A C atom (in C5H7O2, which has no bond to the surface; bonded to H and 2 C) of reacted acetylacetone (enol) (split into C5H7O2 (with no bond to the surface) and H (on O)) on hydroxylated MgO(111) surface with 13.1 bridging OH groups per nm² (coverage 1.09 × 10¹⁴ cm⁻²) was studied in HSE06 ΔSCF on r2SCAN+rVV10 geometries (remark: not checked against measurements; other products may be lower), where its C 1s core-electron binding energy shift (ΔCEBE) from the C whose bonded neighbours are H and 2 C in gas-phase H(acac) equals -2.75 eV. A C atom (bonded to 3 H and N) of intact adsorbed MeNH2 on NiSi(010) (clean surface, Pnma indexing, b = shortest axis) (coverage 0.89 × 10¹⁴ cm⁻²) was studied in RPBE ΔSCF on r2SCAN+rVV10 geometries (remark: not checked against measurements; the thin slab distorts; the surface is metastable, as it has a lower form), where its core-level C 1s binding-energy shift (relative to C bonded to 3 H and N in gaseous MeNH2, after adding the adsorbate-free surface's work function) equals -0.33 eV. A C atom (bonded to 3 H and Pt; one of 2 alike) of intact adsorbed Pt(MeCp)Me3 on bare monoclinic HfO2(-111) (coverage 0.76 per nm²) was studied in PBEsol ΔSCF on r2SCAN+rVV10 geometries (remark: not checked against measurements), where its core-level C 1s binding-energy shift (relative to C bonded to 3 H and Pt in gaseous Pt(MeCp)Me3) equals -0.02 eV. Within r2SCAN ΔSCF on r2SCAN+rVV10 geometries, a C atom (bonded to 3 H and N; one of 8 alike) of intact adsorbed Zr(NMe2)4 on bare Ge(100), with buckled dimers (p(2×2)) (coverage 0.78 per nm²) (remark: not checked against measurements) is found to have a C 1s BE shift relative to the average over 8 C atoms with 3 H and one N neighbor in free Zr(NMe2)4 molecules of -0.37 eV, an initial-state part of the C 1s shift (relative to C bonded to 3 H and N in gaseous Zr(NMe2)4, a mean over 8 such atoms) of 1.36 eV and a final-state contribution to the C 1s core-level binding-energy shift relative to C bonded to 3 H and N in gas-phase Zr(NMe2)4, averaged over 8 such atoms of -1.73 eV. Within PBEsol ΔSCF on r2SCAN+rVV10 geometries, a C atom (in C2H5Zn; bonded to 2 H, C and Zn) of the adsorbed product of the step O-H* + ZnEt2 → O-ZnEt* + C2H6 on (100) surface of Si0.5Ge0.5 with each dimer capped by OH at silicon and H at germanium, the groups alternating sides along the row (coverage 0.82 × 10¹⁴ cm⁻²) (remark: not checked against measurements; one random arrangement of the alloy; the product may have lower forms) is found to have a C 1s core-level shift vs. C bonded to 2 H, C and Zn in gas-phase ZnEt2 of -0.55 eV. A C atom (bonded to H and 2 C, and to Si of the surface; one of 2 alike) of intact adsorbed phenol on bare Si(100), with buckled dimers (p(2×2)) (coverage 0.85 per nm²) was studied in HSE06 ΔSCF on r2SCAN+rVV10 geometries (remark: not checked against measurements), where its core-level C 1s binding-energy shift (relative to C bonded to H and 2 C in gaseous phenol, a mean over 2 such atoms) equals -0.92 eV. A C atom (bonded to O and Ru, and to 2 W of the surface) of intact adsorbed RuCpEt(CO)2 on clean (110) surface of tungsten (coverage 0.88 × 10¹⁴ cm⁻²) was studied in PBEsol ΔSCF on r2SCAN+rVV10 geometries (remark: not checked against measurements), where its core-level C 1s binding-energy shift (relative to C bonded to O and Ru in gaseous RuCpEt(CO)2, after adding the adsorbate-free surface's work function) equals -2.84 eV. A C atom (in C9H17N2Zr; bonded to 3 H and N; one of 4 alike) of the adsorbed product of the step N-H* + ZrCp(NMe2)3 → N-Zr(C5H5)(NMe2)2* + HNMe2 on AlN(10-10) with one NH2 on each surface Al atom and one H on each surface N atom (coverage 1.08 × 10¹⁴ cm⁻²) was studied in HSE06 ΔSCF on r2SCAN+rVV10 geometries (remark: not checked against measurements; the product may have lower forms), where its XPS chemical shift of C 1s relative to carbon bonded to 3 H and N in gaseous cyclopentadienyl tris(dimethylamino)zirconium equals -1.37 eV. A C atom (in C4H10AlO; bonded to H, O and 2 C) of the adsorbed product of the step N-H* + AlMe2(OiPr) → N-AlMe(OiPr)* + CH4 on α-cristobalite SiO2(101) surface with 4.9 NH2 groups per nm² (coverage 0.61 × 10¹⁴ cm⁻²) was studied in PBEsol ΔSCF on r2SCAN+rVV10 geometries (remark: not checked against measurements; one of several forms of this termination; the surface is metastable, as it has a lower form; the product may have lower forms), where its carbon 1s core-electron binding energy shift (ΔCEBE) relative to C bonded to H, O and 2 C in gaseous (CH3)2AlOCH(CH3)2 equals -1.51 eV. A C atom (bonded to H and 3 F) of intact adsorbed CHF3 on bare anatase TiO2(101) (coverage 0.86 per nm²) was studied in HSE06 ΔSCF on r2SCAN+rVV10 geometries (remark: not checked against measurements), where its C 1s binding energy shift vs. gaseous CHF3 (reference C bonded to H and 3 F) equals -1.22 eV. Within PBEsol ΔSCF on r2SCAN+rVV10 geometries, a C atom (in C4H10AlO; bonded to 3 H and Al) of the adsorbed product of the step AlMe2(OiPr) → AlMe(OiPr)* + Me* on clean (111) surface of platinum (coverage 0.94 × 10¹⁴ cm⁻²) (remark: not checked against measurements; the program warned about the relaxation's electronic state; the product may have lower forms) is found to have a C 1s core-level shift vs. C bonded to 3 H and Al in gaseous AlMe2(OiPr) (adsorbate-free surface work function added) of -0.87 eV. Within PBEsol ΔSCF on r2SCAN+rVV10 geometries, a C atom (bonded to 3 H and C; C-C 1.51 Å) of intact adsorbed GaEt3 on clean β-Si3N4(0001) surface (coverage 0.67 × 10¹⁴ cm⁻²) (remark: not checked against measurements; the surface is metastable, as it has a lower form; partly dissociated, with a bond stretched by over 18%; at best metastable, as a reacted form is lower) is found to have a BE(C 1s) − BE(C 1s of C bonded to 3 H and C in gaseous GaEt3) of 0.83 eV. Within PBEsol ΔSCF on r2SCAN+rVV10 geometries, a C atom (in a molecule with no bond to the surface; bonded to H, N and 2 C; one of 2 alike) of intact adsorbed SiH3(NiPr2) on non-crystalline InGaZnO4 carrying 6.9 OH per nm² of surface (coverage 0.86 × 10¹⁴ cm⁻²) (remark: not checked against measurements; one small patch, and a learned potential made the glass; the surface is metastable, as it has a lower form) is found to have a core-level C 1s binding-energy shift (relative to C bonded to H, N and 2 C in gaseous SiH3(NiPr2)) of -0.82 eV. A C atom (in C4H12N2Si; bonded to 3 H and N; one of 4 alike) of reacted SiH2(NMe2)2 (split into C4H12N2Si (on Ir and O), H (on O) and H (on Ir)) on 0.25 ML O(fcc)/Ir(111)-(2×2) (coverage 0.98 × 10¹⁴ cm⁻²) was studied in PBEsol ΔSCF on r2SCAN+rVV10 geometries (remark: not checked against measurements; other products may be lower; the hole is probably overscreened in this small cell), where its core-level C 1s binding-energy shift (relative to C bonded to 3 H and N in gaseous SiH2(NMe2)2, after adding the adsorbate-free surface's work function) equals 0.32 eV. A C atom (bonded to 3 H and C) of intact adsorbed acetic acid on clean β-Ga2O3(010) surface (coverage 0.73 × 10¹⁴ cm⁻²) was studied in HSE06 ΔSCF on r2SCAN+rVV10 geometries (remark: not checked against measurements; the surface is metastable, as it has a lower form; at best metastable, as a reacted form is lower; a bond of the surface opens), where its C 1s binding energy minus that of C bonded to 3 H and C in gaseous AcOH equals -1.36 eV. A C atom (in C2H4; bonded to 2 H and C, and to Rh of the surface; one of 2 alike) of the adsorbed product of the step Et* → CH2=CH2* + H* (earlier: Et is adsorbed alone) on clean (111) surface of rhodium (coverage 1.01 × 10¹⁴ cm⁻²) was studied in r2SCAN ΔSCF on r2SCAN+rVV10 geometries (remark: not checked against measurements; the product may have lower forms), where its vacuum-referenced C 1s binding-energy shift (work function of the adsorbate-free surface added) vs. gas-phase C2H6 (C bonded to 3 H and C) equals -1.85 eV, its initial-state component of the C 1s binding-energy shift with respect to C bonded to 3 H and another C in the free C2H6 molecule (vacuum-referenced by adding the adsorbate-free surface's work function) equals 1.87 eV and its final-state term of the C 1s CLS (ref. C bound to 3 H and C in C2H6 gas, adsorbate-free surface WF added) equals -3.72 eV. A C atom (bonded to 3 H and O) of intact adsorbed MeOH on clean h-La2O3(0001) surface (coverage 0.83 × 10¹⁴ cm⁻²) was studied in HSE06 ΔSCF on r2SCAN+rVV10 geometries (remark: not checked against measurements; at best metastable, as a reacted form is lower; a little less sure, as it converged slowly), where its C 1s BE shift referenced to C with 3 H and one O as bonded neighbours in methanol vapour equals -1.32 eV. Within HSE06 ΔSCF on r2SCAN+rVV10 geometries, a C atom (bonded to 3 H and N; one of 8 alike) of intact adsorbed Zr(NMe2)4 on bare α-Al2O3(0001) (coverage 0.73 per nm²) (remark: not checked against measurements) is found to have a C 1s BE shift relative to the average over 8 C atoms with 3 H and one N neighbor in free Zr(NMe2)4 molecules of -0.28 eV. Within PBEsol ΔSCF on r2SCAN+rVV10 geometries, a C atom (bonded to 3 H and C; C-C 1.53 Å) of intact adsorbed AlEt3 on hydroxylated monoclinic ZrO2(-111) surface (4.5 bridging OH/nm²) (coverage 0.75 × 10¹⁴ cm⁻²) (remark: not checked against measurements; a bond of the surface opens) is found to have a ΔEB(C 1s) relative to C bound to 3 H and C in the free Al(C2H5)3 molecule of -1.11 eV. Within r2SCAN ΔSCF on r2SCAN+rVV10 geometries, a C atom (bonded to H, N and C, and to Ta of the surface; C-N 1.45 Å, C-C 1.50 Å, C-surface Ta 2.35 Å) of intact adsorbed pyridine on clean (110) surface of tantalum (coverage 0.81 × 10¹⁴ cm⁻²) (remark: not checked against measurements) is found to have a core-level C 1s binding-energy shift (relative to C bonded to H, N and C in gaseous pyridine, after adding the adsorbate-free surface's work function) of -1.82 eV, an initial-state part of the C 1s shift (relative to C bonded to H, N and C in gaseous pyridine, after adding the adsorbate-free surface's work function) of 1.22 eV and a final-state (screening) part of the C 1s shift (relative to C bonded to H, N and C in gaseous pyridine, after adding the adsorbate-free surface's work function) of -3.04 eV. A C atom (bonded to O and Mo, and to Cu of the surface) of intact adsorbed Mo(CO)6 on clean Cu2O(111) surface (coverage 0.81 × 10¹⁴ cm⁻²) was studied in r2SCAN ΔSCF on r2SCAN+rVV10 geometries (remark: not checked against measurements; another termination may be more stable; the surface is metastable, as it has a lower form; partly dissociated, with a bond stretched by over 18%; includes a rearrangement of the slab; a bond of the surface opens; less sure, as electrons probably drifted into a level that the hole pulls down), where its core-level C 1s binding-energy shift relative to C bonded to O and Mo in gaseous hexacarbonylmolybdenum equals -1.88 eV and its final-state (screening) part of the C 1s shift (relative to C bonded to O and Mo in gaseous hexacarbonylmolybdenum) equals -2.30 eV. A C atom (bonded to H and 2 C, and to 2 Mo of the surface; C-C 1.48 to 1.52 Å, C-surface Mo 2.24 to 2.61 Å) of intact adsorbed CoCp2 on clean (110) surface of molybdenum (coverage 0.89 × 10¹⁴ cm⁻²) was studied in r2SCAN ΔSCF on r2SCAN+rVV10 geometries (remark: not checked against measurements; partly dissociated, with a bond stretched by over 18%), where its shift in C 1s core ionisation energy (binding energy plus adsorbate-free surface work function) relative to carbon attached to 4 H in CH4 gas equals -2.16 eV, its carbon 1s chemical shift (initial-state part, relative to carbon bonded to 4 H in CH4 vapour, after adding the work function of the surface without adsorbates) equals 2.19 eV and its final-state (FS) term of the C 1s CLS (ref. C bound to 4 H in CH4 gas, adsorbate-free surface WF added) equals -4.35 eV. A C atom (in C5H7O2; bonded to O and 2 C; one of 2 alike) of reacted acetylacetone (enol) (split into C5H7O2 (on In) and H (on O)) on fluorinated bixbyite In2O3(111) with a bridging fluorine density of 3.4 × 10¹⁴ cm⁻² (coverage 0.56 × 10¹⁴ cm⁻²) was studied in HSE06 ΔSCF on r2SCAN+rVV10 geometries (remark: not checked against measurements; other products may be lower), where its C 1s core-level shift (CLS) vs. C bonded to O and 2 C in gas-phase Hacac (C–O 1.25 Å, C–C 1.43–1.50 Å) equals -0.54 eV. A C atom (bonded to N and 2 C, and to Co of the surface) of intact adsorbed benzotriazole on clean (0001) surface of cobalt (coverage 1.19 × 10¹⁴ cm⁻²) was studied in RPBE ΔSCF on r2SCAN+rVV10 geometries (remark: not checked against measurements), where its core-level C 1s binding-energy shift (relative to C bonded to N and 2 C in gaseous benzotriazole, 1.38, 1.40 and 1.41 Å from its heavy neighbours, after adding the adsorbate-free surface's work function) equals -0.88 eV. A C atom (bonded to H and 2 C, and to Ru of the surface; one of 4 alike) of intact adsorbed phenol on clean RuAl(110) surface (coverage 1.00 × 10¹⁴ cm⁻²) was studied in PBEsol ΔSCF on r2SCAN+rVV10 geometries (remark: not checked against measurements), where its core-level C 1s binding-energy shift (relative to C bonded to H and 2 C in gaseous phenol, a weighted mean over 5 such atoms, after adding the adsorbate-free surface's work function) equals -1.15 eV. A C atom (bonded to 4 Si at 1.84 to 1.89 Å; 1.9 Å from the defect's centre; 0.3 Å into the 4H-SiC from the interface) at a Si dangling bond (backed by three C) (charge 0; spin moment 1 μB; 0.3 Å into the 4H-SiC from the interface) in a stack of SiO2/4H-SiC(1-100) interface was studied in HSE06 ΔSCF (remark: atoms' shifts narrowly missed their lab check; one small model of the interface; the mean of any spin-split line), where its C 1s core-level shift relative to the same atom in the defect-free structure equals 0.01 eV. A C atom (bonded to 3 H and Si; one of 3 alike) of intact adsorbed SiMe3(NMe2) on clean In0.5Ga0.5As(110) surface (coverage 0.69 × 10¹⁴ cm⁻²) was studied in r2SCAN ΔSCF on r2SCAN+rVV10 geometries (remark: not checked against measurements; the alloy is an ordered stand-in), where its EB(C 1s) − EB(C 1s of C bonded to 3 H and one Si in SiMe3(NMe2) gas) equals -0.21 eV, its initial-state C 1s binding-energy shift vs. C bound to 3 H and Si in gas-phase (dimethylamino)trimethylsilane (DMATMS) equals 1.09 eV and its C 1s final-state shift relative to C bonded to 3 H and Si in gas-phase DMATMS equals -1.30 eV. A C atom (bonded to 4 C) of intact adsorbed dicobalt hexacarbonyl tert-butylacetylene on clean (111) surface of copper (coverage 0.67 × 10¹⁴ cm⁻²) was studied in r2SCAN ΔSCF on r2SCAN+rVV10 geometries (remark: not checked against measurements; partly dissociated, with a bond stretched by over 18%), where its core-level C 1s binding-energy shift (relative to C bonded to 4 C in gaseous CCTBA, after adding the adsorbate-free surface's work function) equals -1.71 eV, its initial-state part of the C 1s shift (relative to C bonded to 4 C in gaseous CCTBA, after adding the adsorbate-free surface's work function) equals 0.11 eV and its final-state (screening) part of the C 1s shift (relative to C bonded to 4 C in gaseous CCTBA, after adding the adsorbate-free surface's work function) equals -1.82 eV. A C atom (bonded to H and 2 O, and to O of the surface) of intact adsorbed HCOOH on adsorbate-free Y2O3(111) in the bixbyite structure (coverage 0.52 × 10¹⁴ cm⁻²) was studied in PBEsol ΔSCF on r2SCAN+rVV10 geometries (remark: not checked against measurements; at best metastable, as a reacted form is lower), where its C 1s binding energy shift vs. gaseous HCOOH (reference C bonded to H and 2 O) equals -2.27 eV. The (F_C + Ti_Si) complex in 4H-silicon carbide (4H polytype, charge +1, on the C site with 4 Si at 1.88 to 1.90 Å and the Si site with 4 C at 1.88 to 1.89 Å, atom: C with 3 Si at 1.86 to 1.88 Å and 1 Ti at 1.98 Å, 2.0 Å from the defect) was studied in r2SCAN ΔSCF (remark: such values missed their lab check), where its carbon 1s core-electron binding energy minus its value at the same site in the defect-free lattice equals -0.07 eV, its C 1s XPS chemical shift vs. the mean of all carbon sites in the defect-free crystal equals -0.10 eV, its C 1s BE shift due to initial-state effects, relative to the same lattice site in the pristine bulk equals 0.13 eV and its ΔEB(C 1s) due to final-state effects (vs. the same site in the pristine host) equals -0.20 eV. A C atom (bonded to H and 2 C, and to 2 Ru of the surface; one of 2 alike) of intact adsorbed Pt(MeCp)Me3 on clean (0001) surface of ruthenium (coverage 0.99 × 10¹⁴ cm⁻²) was studied in RPBE ΔSCF on r2SCAN+rVV10 geometries (remark: not checked against measurements; partly dissociated, with a bond stretched by over 18%; at best metastable, as a reacted form is lower), where its core-level C 1s binding-energy shift (relative to C bonded to H, 2 C and Pt in gaseous Pt(MeCp)Me3, a mean over 2 such atoms, after adding the adsorbate-free surface's work function) equals -0.83 eV. A C atom (in C4H10Al; bonded to 2 H, C and Al; C-C 1.54 Å, C-Al 1.97 Å) of reacted AlEt3 (split into C4H10Al (on O) and C2H5 (on Zn)) on hydroxylated wurtzite ZnO(0001), with 5.6 bridging OH per nm² (coverage 0.92 per nm²) was studied in r2SCAN ΔSCF on r2SCAN+rVV10 geometries (remark: not checked against measurements; the slab has an unscreened polarization field; other products may be lower), where its C 1s BE shift from C bound to 2 H, C and Al in gas-phase TEAl equals -2.67 eV, its initial-state C 1s CLS referenced to C bonded to 2 H, C and Al in AlEt3 vapor equals -1.84 eV and its final-state (screening) contribution to the C 1s core-level shift relative to C bonded to 2 H, C and Al in gaseous AlEt3 equals -0.83 eV.